Calculated properties

According to LAK, monoclinic Al2 Ba1 O6 Sn1 (space group P2<sub>1</sub>/c, No. 14) (at 2.5 GPa) has a calculated band gap of 4.07 eV.
At the HSE06 hybrid DFT level, hexagonal Al3 Co1 Ir1 Ni1 Zr3 (space group P-6, No. 174) shows a calculated band gap of 0.00 eV.